compound & space group & case & functional & remark & result \\
\hline
Ti2CrRh & P4/mmm, tetragonal & neutral Ti_Rh defect, 32-site supercell & DFT-r2SCAN & doubtful: the result may have an error that comes from the set-up or the analysis & average nearest-neighbor outward relaxation at the defect site 0.011 Å \\
PuNi2Si2 & I4/mmm, tetragonal & neutral V_Pu defect, 40-site supercell & DFT-PBEsol & - & average nearest-neighbor outward relaxation at the defect site -0.015 Å; maximum change in position of a host atom 0.040 Å \\
Ir5In3 & Cmmm, orthorhombic & neutral V_In defect (next to 4 In and 8 Ir), 32-site supercell & DFT-r2SCAN & - & average nearest-neighbor outward relaxation at the defect site -0.083 Å; maximum change in position of a host atom 0.209 Å \\
HfFePd6 & P4/mmm, tetragonal & neutral V_Pd defect (next to 4 Hf and 8 Pd), 32-site supercell & DFT-PBEsol & - & average nearest-neighbor outward relaxation at the defect site -0.039 Å; maximum change in position of a host atom 0.054 Å \\
ordered Ge0.125Si0.875 & I-42m, tetragonal & neutral V_Si defect (site 2 of 3), 32-site supercell & DFT-r2SCAN & - & average nearest-neighbor outward relaxation at the defect site -0.077 Å; maximum change in position of a host atom 0.107 Å \\
In5NP4 & I-4, tetragonal & neutral In_P defect, 30-site supercell & DFT-r2SCAN & - & average nearest-neighbor outward relaxation at the defect site 0.170 Å; maximum change in position of a host atom 0.275 Å \\
PtPd3In4 & R-3m, rhombohedral & neutral V_Pd defect (8-fold site), 32-site supercell & DFT-r2SCAN & - & average nearest-neighbor outward relaxation at the defect site -0.044 Å; maximum change in position of a host atom 0.045 Å \\
PdPt3Ge2 & Pmc21 & neutral Pd-on-Ge antisite (next to 4 Pd and 5 Pt), 24-atom cell & DFT-r2SCAN & - & average nearest-neighbor outward relaxation at the defect site 0.115 Å; maximum change in position of a host atom 0.330 Å \\
Ca2HfIr3 & P63/mmc, hexagonal & neutral V_Ca defect, 36-site supercell & DFT-r2SCAN & - & average nearest-neighbor outward relaxation at the defect site -0.049 Å; maximum change in position of a host atom 1.427 Å \\
Pd5Cu3 & Cmmm, orthorhombic & neutral V_Pd defect (site 2 of 3), 32-site supercell & DFT-r2SCAN & - & average nearest-neighbor outward relaxation at the defect site -0.045 Å; maximum change in position of a host atom 0.072 Å \\
Sc6Sn2O & P-3m1 & neutral Sc-on-Sn antisite, 27-atom cell & DFT-r2SCAN & - & average nearest-neighbor outward relaxation at the defect site -0.013 Å; maximum change in position of a host atom 0.073 Å \\
La4CuZn & P4/mmm, tetragonal & neutral Cu_Zn defect, 24-site supercell & DFT-r2SCAN & - & average nearest-neighbor outward relaxation at the defect site -0.057 Å; maximum change in position of a host atom 0.081 Å \\
NbW2Mo3 & Cmmm & neutral W-on-Mo antisite (next to 4 Mo and 4 W), 36-atom cell & DFT-r2SCAN & - & average nearest-neighbor outward relaxation at the defect site 0.001 Å; maximum change in position of a host atom 0.002 Å \\
Ba3MgFe2O9 & P-3m1, trigonal & neutral V_Ba defect (site 2 of 2), 30-site supercell & DFT-r2SCAN & - & average nearest-neighbor outward relaxation at the defect site 0.004 Å; maximum change in position of a host atom 0.318 Å \\
In6N3PAs2 & Cm, monoclinic & neutral In_As defect (site 2 of 2), 36-site supercell & DFT-r2SCAN & - & average nearest-neighbor outward relaxation at the defect site 0.115 Å; maximum change in position of a host atom 0.239 Å \\
Mg3Cd2ZnSe6 & P3m1, trigonal & neutral V_Cd defect (site 1 of 2), 48-site supercell & DFT-r2SCAN & - & average nearest-neighbor outward relaxation at the defect site -0.194 Å; maximum change in position of a host atom 0.270 Å \\
Cd6HgTe7 & R3m & neutral Cd vacancy (site 6 of 6), 42-atom cell & DFT-r2SCAN & - & average nearest-neighbor outward relaxation at the defect site -0.239 Å; maximum change in position of a host atom 0.335 Å \\
Nb2VMo & F-43m & neutral V-on-Nb antisite (next to 4 Mo and 4 Nb), 32-atom cell & DFT-r2SCAN & - & average nearest-neighbor outward relaxation at the defect site -0.045 Å; maximum change in position of a host atom 0.048 Å \\
MgBeZnTe3 & P3m1, trigonal & neutral Be_Zn defect, 24-site supercell & DFT-HSE06 & - & average nearest-neighbor outward relaxation at the defect site -0.149 Å; maximum change in position of a host atom 0.151 Å \\
VCr2Mn & F-43m, cubic & neutral v_Mn defect, 32-site supercell & DFT-r2SCAN & doubtful & average nearest-neighbor outward relaxation at the defect site -0.014 Å; maximum change in position of a host atom 0.040 Å \\
Ta2Pt9Ni & P4/mmm, tetragonal & neutral Ta_Pt defect (site 1 of 4), 24-site supercell & DFT-r2SCAN & - & average nearest-neighbor outward relaxation at the defect site -0.018 Å; maximum change in position of a host atom 0.044 Å \\
ordered Sn0.4Si0.1Ge0.5 & Cm, monoclinic & neutral Si_Ge defect (site 3 of 5), 30-site supercell & DFT-r2SCAN & - & average nearest-neighbor outward relaxation at the defect site -0.037 Å; maximum change in position of a host atom 0.040 Å \\
Mg3Cd3S4Te2 & P3m1, trigonal & neutral V_Cd defect (next to 1 S and 3 Te), 48-site supercell & DFT-r2SCAN & - & average nearest-neighbor outward relaxation at the defect site -0.317 Å; maximum change in position of a host atom 0.361 Å \\
YHf3N4 & P63/mmc & neutral Hf vacancy (site 2 of 2), 48-atom cell & DFT-r2SCAN & - & average nearest-neighbor outward relaxation at the defect site 0.164 Å; maximum change in position of a host atom 0.200 Å \\